DFT results

Crystal	Symmetry	System	Method	Remark	Result
In4AlP2As3	P1	Sn substituting for In (site 2 of 4), 1 in 12	DFT (PBEsol)	-	calculated gap between the highest occupied and lowest unoccupied levels 0.000 eV
In6PAs2Sb3	Cm, No. 8	-	HISS	-	calculated gap between the highest occupied and lowest unoccupied levels 0.033 eV
stannite-type Cu2HgSnSe4	-	Sn-site Re, 1 of 4 replaced	N12	doubtful: the moment doesn't fit the electron count, so bands are partly filled on this k-mesh	calculated gap between the highest occupied and lowest unoccupied levels 0.000 eV
In5Al2P4Sb3	Cm, No. 8	neutral Al self-interstitial (Al_i), 42 atoms/cell	TM	-	calculated gap between the highest occupied and lowest unoccupied levels 0.000 eV
Pb3Sn3SSe5	P3m1	In substituting for Sn (site 2 of 3), 1 in 12	r2SCAN meta-GGA	-	calculated gap between the highest occupied and lowest unoccupied levels 0.000 eV
MgV2HfO6	R3, No. 146	neutral vanadium-site vacancy (v_V) (site 1 of 2), 40 atoms/cell	optB88-vdW	-	calculated gap between the highest occupied and lowest unoccupied levels 0.000 eV
ReOF2	-	substitutional Bi impurity at the Re site (Bi_Re) in a sheet, site fraction 1/8	HSE06 hybrid DFT	-	calculated gap between the highest occupied and lowest unoccupied levels 0.887 eV
InGa3N2As2	R3m, No. 160	-	HSE12	-	calculated gap between the highest occupied and lowest unoccupied levels 0.000 eV
ordered Ga0.75Al0.25Se	P3m1, No. 156	substitutional Bi impurity at the Se site (Bi_Se) (site 5 of 8), site fraction 1/24	DFT-LDA	-	calculated gap between the highest occupied and lowest unoccupied levels 0.000 eV
m-LaNbO4	-	substitutional P impurity at the O site (P_O) (site 2 of 2), site fraction 1/16	r2SCAN meta-GGA	-	calculated gap between the highest occupied and lowest unoccupied levels 0.972 eV
Li2BaNb2O7	I4/mmm, No. 139	neutral Li-on-Nb antisite (Li_Nb), 24 atoms/cell	DD-RSH-CAM	doubtful	calculated gap between the highest occupied and lowest unoccupied levels 0.000 eV; total spin moment ms of the cell 4 μB; maximum site-projected spin moment 0.903 μB
Sr4Te3	R-3m, No. 166	neutral Sr-site vacancy (V_Sr) (6-fold site), 28 atoms/cell	DFT (PBEsol)	doubtful: the moment doesn't fit the electron count, so bands are partly filled on this k-mesh	calculated gap between the highest occupied and lowest unoccupied levels 0.000 eV
Ga4BAs4Sb	R3m, No. 160	-	r2SCAN meta-GGA	-	calculated gap between the highest occupied and lowest unoccupied levels 0.000 eV
MgHg2Te3	Imm2, No. 44	substitutional Zn impurity at the Mg site (Zn_Mg), site fraction 1/5	DFT (PBEsol)	-	calculated gap between the highest occupied and lowest unoccupied levels 0.106 eV
ordered In0.75Ga0.25Sb	I-42m, No. 121	substitutional Pb impurity at the Ga site (Pb_Ga), site fraction 1/4	r2SCAN meta-GGA	-	calculated gap between the highest occupied and lowest unoccupied levels 0.000 eV
In7AlN8	P3m1	-	DFT-LDA	-	calculated gap between the highest occupied and lowest unoccupied levels 0.000 eV